First-principles data

* monoclinic VSnSSe3 in No. 8: rVV10 (remark: doubtful: it relaxed to a cell whose proportions differ from the given one's by over 8%) volume 23.5 Å³/atom
* rhombohedral RbErTe2 in No. 166: r2SCAN meta-GGA volume 37.4 Å³/atom
* Al5N2As3 in R3m: r2SCAN meta-GGA volume 17.4 Å³/atom
* orthorhombic Nb2NiSi2 in No. 71: DFT-LDA volume 13.8 Å³/atom
* tetragonal Sr4PbS5 in No. 139: r2SCAN meta-GGA volume 27.4 Å³/atom
* orthorhombic CdBe3S3Se in No. 25: PBEsol+D3(BJ)-ATM volume 16.7 Å³/atom
* tetragonal In2SeBr4 in No. 139: B1WC volume 32.9 Å³/atom
* InAl3N3P in Amm2: DFT-LDA volume 13.4 Å³/atom
* trigonal ordered W0.75Mo0.25S0.75Se1.25 in No. 156, biaxial ε∥ = +1%, (0001) plane: rVV10 volume 20.6 Å³/atom
* rhombohedral ordered Mg0.25Cd0.75Se0.25Te0.75 in No. 160: DFT (PBEsol) volume 32.2 Å³/atom
* triclinic ScSe2 in No. 2: DFT (PBEsol) volume 23.2 Å³/atom
* tetragonal MgGa2Se4 in No. 111: HSE06 hybrid DFT volume 25.6 Å³/atom